Calculated properties

[r²SCAN] PtAl (P2_13, cubic), freestanding 1.22 nm (100) film, 10 atomic planes, top and bottom both Al/Pt-terminated, each 0.92 Å from the next Al/Pt layer inward as cut, ordered overlayer of 4.2 F adatoms per nm² on the upper surface: F height above the topmost atom of the film = 1.58 Å, smallest F adatom–Al nearest-neighbour separation = 1.67 Å